We ran r2SCAN ΔSCF on the metal atom (of those within 4 Å) whose 1s level changes most at an O vacancy (charge +2) in amorphous Ga-Zn-O with Ga:Zn = 1:5 (remark: not checked against measurements; a learned potential made the glass; some sites include a lasting rearrangement of the glass) and found that its intersite spread in the chemical shift of the Zn 2p photoelectron binding energy (1σ, restricted to the 7 sites where that atom is Zn) is 0.49 eV.
We ran LAK ΔSCF on r2SCAN geometries on the metal atom (of those within 4 Å) whose 1s level changes most at an O vacancy (charge +2) in amorphous oxide with a metal composition of In:Ga:Zn = 5:1:3 (remark: not checked against measurements; a learned potential made the glass; most sites include a lasting rearrangement of the glass) and found that its intersite spread in the chemical shift of the Zn 2p photoelectron binding energy (1σ, restricted to the 6 sites where that atom is Zn) is 0.46 eV.
We ran r2SCAN ΔSCF on the metal atom (of those within 4 Å) whose 1s level changes most at interstitial H (charge +1) in amorphous oxide with a metal composition of In:Ga:Zn = 1:1:4 (remark: not checked against measurements; a learned potential made the glass; some sites include a lasting rearrangement of the glass) and found that its intersite spread in the chemical shift of the Zn 2p photoelectron binding energy (1σ, restricted to the 8 sites where that atom is Zn) is 0.44 eV.
When the nearest metal to an H on metal at interstitial H (charge -1) in amorphous Ga-Zn-O with Ga:Zn = 1:2 is calculated with LAK ΔSCF on r2SCAN geometries (remark: not checked against measurements; a learned potential made the glass; some sites include a lasting rearrangement of the glass; most sites probably have a lower form), the intersite spread in the chemical shift of the Zn 2p photoelectron binding energy (1σ, restricted to the 6 sites where that atom is Zn) is 0.36 eV.